Computed values

Q: What does transition-state theory on rev-vdW-DF2//r²SCAN+rVV10 (no better than guessing on published processes) give for the initial uptake of bis(ethylcyclopentadienyl)ruthenium after the inhibitor bis(dimethylamino)dimethylsilane (100 Pa; a layer with a one-molecule gap in each cell wherever it stays, which leaves SiOCH with none) on TiN(111), with a full layer of O in the places of the next N, and H on one O in three versus methylated amorphous SiO2 (a model of SiOCH), with 2.8 Si-CH3 and 1.4 OH per nm² (precursor partial pressure 10 Pa) (remark: this method missed its lab check on sticking probabilities; first steps on ideal surfaces, not a film's selectivity; one patch of a glass that a learned potential made; the limits are for a further step that takes 1 s or no time; the slab may have a lower form; this approach missed its lab check on selectivity; uptake on SiOCH may be too high; uptake on oxidised TiN is rough)?
A: The lower limit of log10 of the uptake rate on oxidised TiN over that on SiOCH at 150 °C is 1.0 and the upper bound of the log10 uptake-rate ratio of oxidised TiN to SiOCH at 150 °C is 4.